Calculated properties

HSE06+D3(BJ) run on Te3As4 in R-3m (remark: doubtful: the k-mesh, or the interpolation on it, may be too coarse) finished: density of electronic states g(E) within roughly 0.4 eV on either side of the Fermi level = 0.166 states/eV per atom
DFT (r2SCAN) run on NiCo2S4 in Fd-3m, -1% (001) biaxial strain finished: density of electronic states g(E) within roughly 0.4 eV on either side of the Fermi level = 0.527 states/eV per atom, strain energy per atom = 2.339 meV atom⁻¹, avg. in-plane stress (+ = tension) = -2.457 GPa
DFT (r2SCAN) run on NiAg2Cu2Ir2 in P1, Cm-type order, 46% pairs of dissimilar atoms (remark: doubtful: the average over energy may be far from the value at the Fermi level itself, and can even change the other way) finished: density of electronic states g(E) within roughly 0.4 eV on either side of the Fermi level = 0.784 states/eV per atom
mTASK run on Nb7Co6 μ phase, +1.5% uniaxial deformation along [11-20] finished: density of electronic states g(E) within roughly 0.4 eV on either side of the Fermi level = 0.947 states/eV per atom
DFT (r2SCAN) run on CaZrN2 in Imma finished: density of electronic states g(E) within roughly 0.4 eV on either side of the Fermi level = 0.092 states/eV per atom, E − E(R-3m ordering) = 139.7 meV atom⁻¹
DFT (LDA) run on Ag8In3 in C2/m, +1.2% [100]/[010] shear strain finished: density of electronic states g(E) within roughly 0.4 eV on either side of the Fermi level = 0.278 states/eV per atom
r²SCAN+rVV10 run on W3ZrS6Te2 in Imm2, +2% uniaxial deformation along [001] finished: density of electronic states g(E) within roughly 0.4 eV on either side of the Fermi level = 0.362 states/eV per atom
DFT (PBEsol) run on Ba3Mn2S6 in I4/mmm, treated as non-magnetic finished: density of electronic states g(E) within roughly 0.4 eV on either side of the Fermi level = 1.131 states/eV per atom
r²SCAN-L run on Hf3ZrC2S2 in P3m1 finished: density of electronic states g(E) within roughly 0.4 eV on either side of the Fermi level = 0.215 states/eV per atom
DFT (PBEsol) run on Mg2FePN4 in Fmm2 finished: density of electronic states g(E) within roughly 0.4 eV on either side of the Fermi level = 0.295 states/eV per atom, maximum local spin moment = 3.336 Bohr magnetons
vdW-DF2 run on Pt4Cu3AgSb8 in P-3m1, in the unit cell of Pt4Cu3AgBi8 finished: density of electronic states g(E) within roughly 0.4 eV on either side of the Fermi level = 0.414 states/eV per atom
r²SCAN+rVV10 run on Cr4BC in P4/mbm finished: density of electronic states g(E) within roughly 0.4 eV on either side of the Fermi level = 0.770 states/eV per atom
DFT (PBEsol) run on BaSnCuSe3 in P21/m finished: density of electronic states g(E) within roughly 0.4 eV on either side of the Fermi level = 0.439 states/eV per atom
DFT (r2SCAN) run on RuCu11 in C2/m finished: density of electronic states g(E) within roughly 0.4 eV on either side of the Fermi level = 0.446 states/eV per atom, Hill shear modulus = 55.70 GPa, E_VRH = 150.9 GPa, Voigt-Reuss-Hill Poisson ratio ν_VRH = 0.355, vL (polycrystal) = 5.111 km s⁻¹, transverse sound velocity vt of the polycrystalline aggregate = 2.424 km s⁻¹
BLYP run on Ta3WAs4 in Cc finished: density of electronic states g(E) within roughly 0.4 eV on either side of the Fermi level = 0.414 states/eV per atom
vdW-DF2 run on Pb2Si5C4Ge3 in R3m, at a pressure of 1 GPa finished: density of electronic states g(E) within roughly 0.4 eV on either side of the Fermi level = 0.187 states/eV per atom
OFR2 run on TaTi3Se6Te2 in P-6m2, in the unit cell of TaMo3Se6Te2 finished: density of electronic states g(E) within roughly 0.4 eV on either side of the Fermi level = 0.530 states/eV per atom
DFT (LDA) run on V2TaNbO8 in Cmm2, treated as non-magnetic finished: density of electronic states g(E) within roughly 0.4 eV on either side of the Fermi level = 0.638 states/eV per atom
DFT (r2SCAN) run on Zn3HfRh8 in P3m1 finished: density of electronic states g(E) within roughly 0.4 eV on either side of the Fermi level = 0.661 states/eV per atom
AM05 run on Co2O in Pnnm, on the lattice of Co2N finished: density of electronic states g(E) within roughly 0.4 eV on either side of the Fermi level = 1.209 states/eV per atom, electron spin polarization in an energy window around EF = -52.05 %, maximum local spin moment = 1.821 Bohr magnetons
r²SCAN+SOC run on Ba2CoB2O6 in R-3m, +3.6% (0001) biaxial strain (remark: doubtful: the average over energy may be far from the value at the Fermi level itself, and can even change the other way) finished: density of electronic states g(E) within roughly 0.4 eV on either side of the Fermi level = 0.247 states/eV per atom
DFT (LDA) run on In3B5N5As3 in P3m1 finished: density of electronic states g(E) within roughly 0.4 eV on either side of the Fermi level = 0.322 states/eV per atom
DFT (PBEsol) run on Sr2Ni2SnSi3 in Cm finished: density of electronic states g(E) within roughly 0.4 eV on either side of the Fermi level = 0.449 states/eV per atom
DFT (r2SCAN) run on CaPdIn4 in Cmcm finished: density of electronic states g(E) within roughly 0.4 eV on either side of the Fermi level = 0.347 states/eV per atom